Calculated properties

* monoclinic Al₄SbP₃ (P2₁): GFN1-xTB (tight binding) volume 20.1 Å³ per atom
* hexagonal MgZnIn (P6̄2m), on the lattice of MgZnAl: revTPSS density of states within about 0.2 eV of the Fermi level 0.334 states/eV per atom
* B20 RuGe (P213): PBEsol (remark: without LO-TO splitting) highest zone-center phonon frequency 300 cm⁻¹
* trigonal InGaAlAs₃ (P3m1): N12 formation energy -0.25 eV per atom
* tetragonal NaAgAl₂S₄ (I4̄): PBEsol calculated smallest direct gap 2.506 eV
* tetragonal Li₂N₃Br (P4/mbm): PET-OMat-S (machine-learned potential) formation energy -0.52 eV per atom
* monoclinic K₂ThCu₂S₄ (C2/m), at 4.5 GPa: HSE06 (remark: without LO-TO splitting) highest zone-center phonon frequency 330 cm⁻¹
* monoclinic InGaBi₂S₂ (Cm): HSE06+D3(BJ) bulk modulus 26 GPa
* tetragonal Zn₂GeSiN₄ (I4̄2m), -2% uniaxial strain along [001]: PET-OMat-S (machine-learned potential) energy relative to the unstrained cell 2.579 meV/atom, uniaxial stress, positive in tension -3.754 GPa
* orthorhombic TaPt₅ (Cmmm): HSE06 (remark: without LO-TO splitting) highest zone-center phonon frequency 182 cm⁻¹
* K2BeGeTe4 (I-4), +1% biaxial strain in the (001) plane: LDA energy relative to the unstrained cell 0.961 meV/atom, mean in-plane stress, positive in tension 0.519 GPa
* monoclinic NaSbO₂ (sodium antimonite) (C2/c): PET-OMat-S (machine-learned potential) (remark: without LO-TO splitting) highest zone-center phonon frequency 572 cm⁻¹
* Cu2PbTe3 (Imm2): PBEsol lowest optical phonon at the zone centre (negative if imaginary) 32.61 cm⁻¹
* tetragonal CuGa₃P₂S₂ (P4̄m2): AM05 (remark: without LO-TO splitting) highest zone-center phonon frequency 382 cm⁻¹
* rhombohedral In₃Al₂Sb₂As₃ (R3m), +2% uniaxial strain along [1-100], other dimensions held: PET-MAD-S 1.6 (machine-learned potential) lowest optical phonon at the zone centre (negative if imaginary) 30.65 cm⁻¹
* tetragonal AgCuZnGeTe₄ (I4̄), +1.5% biaxial strain in the (001) plane: HSE12s (remark: doubtful) calculated smallest direct gap 0.501 eV
* tetragonal RbCuS (I4/mmm): r2SCAN density 3.053 g/cm³, mean distance to the nearest neighbour 2.521 Å, lattice constant a 10.89 Å, lattice constant c 6.644 Å, mean distance from the S site to its 2 nearest neighbours 2.131 Å
* cubic MgTlInZnF₆ (F4̄3m): r2SCAN mean electron effective mass 0.45 electron masses
* YAlF6 (Fm-3m): HSE06+BSE binding energy of the lowest direct exciton 2.297 eV, energy of the lowest bright exciton 8.085 eV, refractive index at 589 nm with excitons 1.452
* tetragonal MgHfGa₆ (P4/mmm): N12 formation energy -0.32 eV per atom
* tetragonal GaAl₄P₂As₃ (I4̄m2): B3LYP volume 22.5 Å³ per atom
* cubic CdSe (cadmium selenide) (Fm3̄m), +2% biaxial strain in the (001) plane, other dimensions held: optB88-vdW density of states within about 0.2 eV of the Fermi level 0.367 states/eV per atom, mean Fermi velocity 3.740 10⁵ m/s, energy relative to the unstrained cell 7.788 meV/atom, mean in-plane stress, positive in tension 2.587 GPa
* tetragonal NaBaSF (P4/nmm), +1.2% uniaxial strain along [001]: r2SCAN static dielectric constant 10.9
* InSnSb (F-43m), on the lattice of AgSnSb: r2SCAN (remark: without LO-TO splitting) highest zone-center phonon frequency 144 cm⁻¹